Calculated properties

According to r2SCAN, Cu5Zn7Ga (Imm2) has a CIE L* of 92, an a* value of -1, a CIELAB b* of 2 and a C* value in CIELAB color space of 2.
At the r2SCAN level, Ta2BS (P63/mmc) shows a CIE L* of 73, an a* value of 5, a CIELAB b* of 6 and a C* value in CIELAB color space of 8.
According to r2SCAN, Hf4MnZn3 (P4/mmm) has a CIE L* of 78, an a* value of 2, a CIELAB b* of 2 and a C* value in CIELAB color space of 2.
At the r2SCAN level, MgAu2 (C2/m) shows a CIE L* of 90, an a* value of -2, a CIELAB b* of 3 and a C* value in CIELAB color space of 3.
According to r2SCAN, Ca6Au5P (Cmmm) has a CIE L* of 78, an a* value of 3, a CIELAB b* of 4 and a C* value in CIELAB color space of 5.
At the r2SCAN+rVV10 level, SrRhBi (Pnma) shows a CIE L* of 64, an a* value of 8, a CIELAB b* of -1 and a C* value in CIELAB color space of 8.
According to r2SCAN, Ni3ZnGa3 (R-3m) has a CIE L* of 72, an a* value of 2, a CIELAB b* of 1 and a C* value in CIELAB color space of 3.
At the r2SCAN level, Ba2Pd6SnSi (C2/m) shows a CIE L* of 77, an a* value of -1, a CIELAB b* of 0.00 and a C* value in CIELAB color space of 1.
At the r2SCAN level, Sc2Ni2Ge (Immm) shows a CIE L* of 75, an a* value of 1, a CIELAB b* of 0.00 and a C* value in CIELAB color space of 1.
At the r2SCAN level, Ca3Zn11 (Immm) shows a CIE L* of 86, an a* value of 1, a CIELAB b* of 2 and a C* value in CIELAB color space of 2.
According to r2SCAN, CaSc4Ag5 (P4/mmm) has a CIE L* of 69, an a* value of 7, a CIELAB b* of 2 and a C* value in CIELAB color space of 7.
According to r2SCAN+rVV10, InBi (F-43m) has a CIE L* of 68, an a* value of 3, a CIELAB b* of 1 and a C* value in CIELAB color space of 3.